First-principles data

Crystal & Space group & Case & Functional & Remark & Result \\
\hline
(111)-oriented CoSi₂ with a bare surface ending in the atomic planes Si, Co, Si & - & N atom (bonded to H and 2 C, and to Si of the surface) of intact adsorbed HNEtMe, adsorbed at an areal density of 0.91/nm² & r²SCAN on r²SCAN+rVV10 geometries & - & ground-state q_Bader(N) -1.34 e; final-state Bader charge of N, including the core-hole charge -1.29 e; change in adsorbate Bader electron population from the ground state to the core-hole state (overestimates electron transfer) 0.33 \\
WC & P6̄m2 & Nᵢ diffusion, kick-out configuration with N in place of C at the energy minimum, taken at the highest saddle for 3D migration, with 1 C and 1 W around N & r²SCAN & - & net Bader charge of nitrogen -1.29 e; Bader atomic volume of nitrogen 7.4 Å³ \\
bare GaN (101̄0) substrate & - & surface N atom (bonded to 3 Ga, and to Cl of the adsorbate; level with the adsorbate-free surface's top heavy atom) beside reacted Cl2 (split into Cl (on N) and Cl (on Ga)), adsorbed at an areal density of 1.01/nm² & r²SCAN on r²SCAN+rVV10 geometries & other products may be lower & ground-state q_Bader(N) -1.11 e \\
α-cristobalite SiO₂ (101) with silanol number αOH = 4.9 nm⁻² (single silanols) & - & N atom (in C6H16HfN2O; bonded to 2 C and Hf; N-C 1.44 to 1.45 Å, N-Hf 2.16 Å) of the adsorbed product of the step O-Hf(NEtMe)3* + O → O-HfO(NEtMe)2* + NEtMe (earlier: Hf(NEtMe)4 binds at O-H and loses NEtMe as HNEtMe), adsorbed at an areal density of 0.61/nm² & r²SCAN on r²SCAN+rVV10 geometries & the product may have lower forms & ground-state q_Bader(N) -1.07 e; local spin magnetic moment on N in the ground state 0.46 μ_B \\